First-principles data

r²SCAN predicts that Cs3RbHg2Sn2 (Pm) has an electron band mass of 0.77 m_0. r2SCAN+rVV10 predicts that RbNaAl$_2$Br$_8$ (R$\bar{3}$) has an electron band mass of 0.37 m_0. r2SCAN+rVV10 gives W$_7$MoSe$_{16}$ (P$\bar{6}$m2) an electron band mass of 0.70 m_0. r2SCAN+rVV10 gives PTeS$_3$ (P2$_1$/c) an electron band mass of 1.30 m_0.